tetragonal Tl2TeCl4Br2 in I4/mmm was studied in GGA-PBEsol, where its conduction-band effective mass equals 0.44 m_0.